Computed values

crystal  theory  shortest distance to an Co atom at the most stable adsorption site [Å]  elevation above the unadsorbed surface's outermost atom at the energetically lowest site [Å]  Bader charge in the ground-state adsorption site [e]  absolute Hirshfeld spin moment of the adatom at its most stable site [Bohr magnetons]  E$_{hcp}$ − E$_{fcc}$ [eV]
lone Ir atom adsorbed on Co(0001) with both in-plane lattice constants expanded by 1.5%  RPBE  2.36  1.81  -0.47  1.46  -0.119